First-principles data

| Compound | Symmetry | Method | G_H [GPa] | Polycrystalline Young's modulus (Hill) [GPa] | ν (Hill average) | Polycrystalline P-wave velocity [km s⁻¹] | Aggregate shear-wave velocity V_S [km s⁻¹] | Debye characteristic temperature from elastic data [K] |
|---|---|---|---|---|---|---|---|---|
| La2Rh2Sb | Immm | PET-OMat-S (machine-learned potential) | 23.75 | 65.38 | 0.376 | 3.748 | 1.669 | 195.5 |